Calculated properties

## MoTa3N2 (P3m1), C_N (next to 6 Ta), 1 in 8
AM05 results
density of states within about 0.4 eV of the Fermi level: 0.495 states/eV per atom